CoV5 (Cmmm, no. 65) / BEEF-vdW / density of states within about 0.4 eV of the Fermi energy 1.173 states/eV per atom
fcc copper, tantalum substitutional (Ta_Cu), 1 in 27 / optPBE-vdW / density of states within about 0.4 eV of the Fermi energy 0.453 states/eV per atom
Ti2NbSiC4 (P3m1, no. 156) / r2SCAN+SOC / density of states within about 0.4 eV of the Fermi energy 0.321 states/eV per atom
AlInZrHf (P4mm, no. 99), cadmium atom occupying an indium lattice site (Cd_In), 1 in 8 / PBEsol / density of states within about 0.4 eV of the Fermi energy 0.670 states/eV per atom
NiMgO3 (Pnma, no. 62) / PBEsol / density of states within about 0.4 eV of the Fermi energy 0.426 states/eV per atom / Voigt–Reuss–Hill shear modulus 96.65 GPa / Hill-averaged Young's modulus 248.9 GPa / Poisson's ratio from the Hill-averaged bulk and shear moduli 0.288 / polycrystalline longitudinal elastic wave velocity vl 8.097 km/s / transverse elastic wave velocity in the polycrystal 4.420 km/s
Al5Ga (P-3m1, no. 164), lead atom occupying a gallium lattice site (Pb_Ga), 1 in 4 / vdW-DF-cx / density of states within about 0.4 eV of the Fermi energy 0.418 states/eV per atom
Al2GaN2As (P1, no. 1), neutral interstitial copper (Cu_i), 24-atom cell / HSE12s / density of states within about 0.4 eV of the Fermi energy 0.094 states/eV per atom
RhCoV3Nb3 (R3, no. 146) / MS0 / density of states within about 0.4 eV of the Fermi energy 0.950 states/eV per atom / alloy formation enthalpy from the Pm-3 parent compounds Nb6CoRh and V6CoRh 43.00 meV per atom
Hf2Zn3Al3 (Pmmm) / HSE06 / density of states within about 0.4 eV of the Fermi energy 0.235 states/eV per atom
A15 RhCr3, nickel atom occupying a rhodium lattice site (Ni_Rh), 1 in 8 / r2SCAN-L / density of states within about 0.4 eV of the Fermi energy 1.430 states/eV per atom
NiCa6As2 (P-62m, no. 189), neutral arsenic vacancy (V_As), 27-atom cell / HSE06 / density of states within about 0.4 eV of the Fermi energy 0.382 states/eV per atom
ReNb3Se8, two-dimensional crystal / PBEsol / density of states within about 0.4 eV of the Fermi energy 0.447 states/eV per atom / spin polarization P close to the Fermi level 0.41 % / maximum atom-resolved spin moment 0.034 μ_B
Ni2FeCa4C5 (C2/m, no. 12) / MGGAC (remark: not the ground state) / density of states within about 0.4 eV of the Fermi energy 0.275 states/eV per atom / spin polarization P close to the Fermi level -23.51 % / maximum atom-resolved spin moment 2.647 μ_B
1T-platinum ditelluride, silver atom occupying a platinum lattice site (Ag_Pt), 1 in 9 / MVS / density of states within about 0.4 eV of the Fermi energy 0.323 states/eV per atom
GaZr2 (P6_3/mmc, no. 194) / HSE06 / density of states within about 0.4 eV of the Fermi energy 0.734 states/eV per atom
Al7Cu2Sc3 (C2/m, no. 12), silicon atom occupying an aluminum lattice site (Si_Al) (6-fold site), 1 in 21 / HSE06 / density of states within about 0.4 eV of the Fermi energy 0.299 states/eV per atom
Ti2CoSi2 (P4/mbm, no. 127) / r2SCAN+rVV10 / density of states within about 0.4 eV of the Fermi energy 0.462 states/eV per atom
Au9CuIn2 (P4/mmm) / HISS / density of states within about 0.4 eV of the Fermi energy 0.249 states/eV per atom
HfTiNi2Ge4 (P4mm), Ta substituting for Hf, 1 in 4 / HSE06 / density of states within about 0.4 eV of the Fermi energy 0.471 states/eV per atom
Chevrel-phase Mo6US8, chlorine atom occupying a sulfur lattice site (Cl_S) (3-fold site), 6.25% Cl / PBEsol / density of states within about 0.4 eV of the Fermi energy 0.467 states/eV per atom / spin polarization P close to the Fermi level 86.44 % / total spin magnetic moment of the cell 5 μ_B / maximum atom-resolved spin moment 2.193 μ_B
Ti4GaAlN2 (P-6m2), neutral Ti vacancy (site 2 of 2), 32-atom cell / r2SCAN+SOC / density of states within about 0.4 eV of the Fermi energy 0.387 states/eV per atom
CuAu-I-type PdMn, bismuth atom occupying a manganese lattice site (Bi_Mn), 1 in 16 / PBEsol / density of states within about 0.4 eV of the Fermi energy 0.496 states/eV per atom / spin polarization P close to the Fermi level 3.67 % / total spin magnetic moment of the cell 3.604 μ_B / maximum atom-resolved spin moment 3.794 μ_B
ditantalum silicide (I4/mcm, no. 140), rhodium atom occupying a tantalum lattice site (Rh_Ta), 1 in 16 / r2SCAN / density of states within about 0.4 eV of the Fermi energy 0.532 states/eV per atom
WTa2Se4Te2 (P3m1, no. 156) / LDA (remark: doubtful: the cell's symmetry or starting geometry may have kept it from a lower structure) / density of states within about 0.4 eV of the Fermi energy 0.599 states/eV per atom
nickel disilicide (Fm-3m, no. 225), hafnium atom occupying a nickel lattice site (Hf_Ni), 1 in 8 / PBEsol / density of states within about 0.4 eV of the Fermi energy 0.376 states/eV per atom
Ni7Ti (Fm-3m, no. 225), hafnium atom occupying a titanium lattice site (Hf_Ti), 1 in 4 / SCAN+rVV10 / density of states within about 0.4 eV of the Fermi energy 0.888 states/eV per atom / spin polarization P close to the Fermi level -63.12 % / total spin magnetic moment of the cell 12.41 μ_B / maximum atom-resolved spin moment 0.992 μ_B
ZnIr3Y2 (R-3m, no. 166), manganese atom occupying an iridium lattice site (Mn_Ir), 1 in 12 / HSE12s / density of states within about 0.4 eV of the Fermi energy 0.495 states/eV per atom / spin polarization P close to the Fermi level -6.40 % / total spin magnetic moment of the cell 5.056 μ_B / maximum atom-resolved spin moment 4.352 μ_B
Ga2Rh3La (P6/mmm, no. 191), mercury atom occupying a gallium lattice site (Hg_Ga), 5.56% Hg / WC (remark: doubtful) / density of states within about 0.4 eV of the Fermi energy 0.497 states/eV per atom
Ga2MnTiY2B (Cm, no. 8) / TASK / density of states within about 0.4 eV of the Fermi energy 0.478 states/eV per atom / spin polarization P close to the Fermi level 3.47 % / maximum atom-resolved spin moment 3.707 μ_B
Y4As3Sb (Cmmm, no. 65), tellurium atom occupying an arsenic lattice site (Te_As) (site 1 of 2), 1 in 12 / HSE06 / density of states within about 0.4 eV of the Fermi energy 0.104 states/eV per atom
La3SnSb2 (Immm), neutral O interstitial, 30-atom cell / HSE06 / density of states within about 0.4 eV of the Fermi energy 0.439 states/eV per atom
Zr2Hf2C3O (R-3m, no. 166), neutral hafnium vacancy (V_Hf), 32-atom cell / HSE06 / density of states within about 0.4 eV of the Fermi energy 0.135 states/eV per atom